AgH4SbO4 [P2/m], same cell size and shape as AgH4AsO4 by LDA -> effective mass of electrons 0.45 mₑ